Simulation summary

* Na2Au2TeSe in P4mm, at a pressure of 1 GPa: r2SCAN softest optical mode frequency at q = 0 (negative if unstable) -75.97 cm⁻¹
* AlB2-type HfB2 in P6/mmm, uniaxial strain ∥ [0001]: +3%: PET-OMat-S (machine-learned potential) softest optical mode frequency at q = 0 (negative if unstable) 416.4 cm⁻¹
* AgCo2 in P-3m1, at the lattice parameters of RhCo2: PBE softest optical mode frequency at q = 0 (negative if unstable) 85.74 cm⁻¹
* ZB InP, +3% (001) biaxial strain: r2SCAN softest optical mode frequency at q = 0 (negative if unstable) 280.8 cm⁻¹
* RbYS2 in R-3m, -2% (11-20) biaxial strain: PBEsol softest optical mode frequency at q = 0 (negative if unstable) 86.11 cm⁻¹
* CuAu-type In0.5Ga0.5As, at a pressure of 4.5 GPa: PBEsol softest optical mode frequency at q = 0 (negative if unstable) 47.42 cm⁻¹
* ordered CuS0.5Se0.5 in P3m1: PET-OMat-S (machine-learned potential) softest optical mode frequency at q = 0 (negative if unstable) -38.34 cm⁻¹
* KZrPBr2 in P-6m2: PBEsol softest optical mode frequency at q = 0 (negative if unstable) 59.21 cm⁻¹
* hexagonal diamond Si in P63/mmc, +0.5% (10-10) biaxial strain: LAK softest optical mode frequency at q = 0 (negative if unstable) 136.6 cm⁻¹
* Si3C in P-4m2, +1.2% (001) biaxial strain: PBEsol softest optical mode frequency at q = 0 (negative if unstable) 180.4 cm⁻¹
* ZrNb6N7 in R-3m: PET-OMat-S (machine-learned potential) softest optical mode frequency at q = 0 (negative if unstable) 71.99 cm⁻¹
* PtNi3Ge2Si2 in Pm: SevenNet-l3i5 (machine-learned potential) softest optical mode frequency at q = 0 (negative if unstable) 83.95 cm⁻¹